Simulation summary

formula  system  theory  remark  result
amorphous In-Ga-Zn oxide (In:Ga:Zn = 2:1:1)  Ga atom (bonded to 4 O; 3.59 Å from the defect) at an O vacancy holding two H (charge 0; as two H on metals; the missing O was bonded to 2 Ga and 1 Zn; nearest metals Ga at 1.9 Å, Zn at 1.9 Å, Ga at 2.2 Å, Ga at 2.8 Å and In at 3.6 Å)  LAK on r2SCAN geometries  such values missed their lab check; a learned potential made the glass; includes a lasting rearrangement of the glass; the sign means little, as η is near 1  quadrupole interaction constant C_Q of the ⁷¹Ga nucleus 22.8 MHz
In-Ga-Zn oxide (amorphous, 1:1:2 metal atomic ratio)  Ga atom (bonded to 4 O at 1.84 to 1.91 Å), quenched, defect-free, sample ID 3  DFT (r2SCAN)  such values missed their lab check; a learned potential made the glass; the sign means little, as η is near 1  quadrupole interaction constant C_Q of the ⁷¹Ga nucleus -11.4 MHz; ηQ 0.97